compound & symmetry & theory & magnetic moment [μB/atom] \\
\hline
LuScCuZn & P4/nmm & GGA-PBEsol & 0.00 \\
Nb$_{2}$Co$_{2}$GaSb & R3m & r²SCAN & 0.00 \\